First-principles data

## Cl6Na2Sn (P-31m)
r2SCAN+rVV10 results
electron effective mass: 0.64 electron masses